Computed values

With r2SCAN meta-GGA, we obtain for orthorhombic TaW₃ in Immm, orthorhombic a formation energy of -0.09 eV/atom. With vdW-DF-cx, we obtain for CsSi3BP4 in P1 a formation energy of -0.32 eV/atom. Calculations on tetragonal RuAu₂Al₂ in I4/mmm, tetragonal with r2SCAN meta-GGA yield a formation energy of -0.56 eV/atom. With r2SCAN meta-GGA, we obtain for rhombohedral Li₂SiB₃ in R-3m, rhombohedral a formation energy of -0.22 eV/atom. With HSE06 hybrid DFT, we obtain for orthorhombic Ca₈Ga₁₂O₂₅(O₂) in Amm2, orthorhombic a formation energy of -2.31 eV/atom. Calculations on orthorhombic Ag₂Si₂O₅ in Pbcm, orthorhombic with r2SCAN meta-GGA yield a formation energy of -2.00 eV/atom. Calculations on rhombohedral PdAg in R-3m, rhombohedral with r2SCAN meta-GGA yield a formation energy of -0.04 eV/atom. With r²SCAN+rVV10, we obtain for Hf2ZrGe3Sb2Te in Pnma a formation energy of -0.63 eV/atom.